First-principles data

Q: What does BEEF-vdW give for a (110)-oriented Fe₂Co₅Ni₂Si surface in P4/mmm (6.9 Å film)?
A: The density of states within about 0.2 eV of the Fermi energy is 1.035 states/eV per atom, the degree of spin polarisation around EF is -65.54 % and the highest spin magnetic moment among all atomic sites is 2.870 μ_B.

Q: What does AM05 give for a (101̄1)-oriented Ru₂Co₅ surface in R3̄m (11.0 Å film)?
A: The density of states within about 0.2 eV of the Fermi energy is 1.333 states/eV per atom, the degree of spin polarisation around EF is -46.20 % and the highest spin magnetic moment among all atomic sites is 1.883 μ_B.

Q: What does rev-vdW-DF2 give for a (100)-oriented YPd₅Al₂ surface in I4/mmm (10.2 Å film)?
A: The density of states within about 0.2 eV of the Fermi energy is 0.422 states/eV per atom.

Q: What does r²SCAN+D3(BJ) give for Fe₂NiTe₂ in Ibam?
A: The density of states within about 0.2 eV of the Fermi energy is 0.625 states/eV per atom, the degree of spin polarisation around EF is -31.76 % and the highest spin magnetic moment among all atomic sites is 3.131 μ_B.

Q: What does hybrid DFT (HSE06) give for Au2AgIn2 in Pmmn?
A: The density of states within about 0.2 eV of the Fermi energy is 0.283 states/eV per atom.

Q: What does hybrid DFT (HSE06) give for CoAg in P3̄m1?
A: The density of states within about 0.2 eV of the Fermi energy is 0.213 states/eV per atom, the degree of spin polarisation around EF is 0.27 % and the highest spin magnetic moment among all atomic sites is 2.216 μ_B.

Q: What does MVS give for a (001)-cut slab of SrMg₆La₅ (about 8 Å thick ({110} on the underlying cubic axes)) (remark: doubtful)?
A: The density of states within about 0.2 eV of the Fermi energy is 1.132 states/eV per atom.

Task: estimate the DFT (PBEsol) result for a (010)-oriented NbCoAs surface in Pnma (5.6 Å film).
Answer: density of states within about 0.2 eV of the Fermi energy 1.003 states/eV per atom

Task: estimate the hybrid DFT (HSE06) result for the (010) surface of MnFe3Co in Cm (3.9 Å film).
Answer: density of states within about 0.2 eV of the Fermi energy 0.346 states/eV per atom, degree of spin polarisation around EF -40.73 % and highest spin magnetic moment among all atomic sites 3.918 μ_B

Task: estimate the hybrid DFT (HSE06) result for a (110)-oriented Ti₂TaMn surface in P4/mmm (16.8 Å film).
Answer: density of states within about 0.2 eV of the Fermi energy 0.625 states/eV per atom

Task: estimate the DFT (PBEsol) result for a (100)-oriented La₅SiTe₄ surface in I4/m (10.0 Å film) (remark: doubtful).
Answer: density of states within about 0.2 eV of the Fermi energy 0.530 states/eV per atom

Task: estimate the DFT (PBEsol) result for the (11-20) surface of BaPd2Au in R-3m (11.6 Å film).
Answer: density of states within about 0.2 eV of the Fermi energy 0.401 states/eV per atom